When a (1 0 0)-oriented surface of Rh2O3(II)-type Al2O3 (10.6 Å film) is calculated with DFT (r2SCAN), the ionization potential is 6.41 eV.